DFT results

We ran HSE06 hybrid DFT on interstitial H near the interface of SiO2 on Si0.75Ge0.25(110) strained to Si (5.2 Å into the amorphous SiO2 from interface 2, bonded to 1 O at charge +1, bonded to 1 Si at charge -1) (remark: one site in one model) and found that its spin-only total magnetic moment of the supercell, charge state -1 is 0.00 Bohr magnetons, its shortest bond length of the H atom, to Si, charge state -1 is 1.482 Å and its Q(H) from IAO analysis, charge state -1 is -0.21 e.
When a Si dangling bond (backed by three Si, a model of the Pb1 centre) with added NH2 near the interface of (001) silicon with a SiO₂ overlayer (0.7 Å into the Si from interface 2) is calculated with HSE06 hybrid DFT (remark: one site in one model), the spin-only total magnetic moment of the supercell, charge state 0 is 0.00 Bohr magnetons.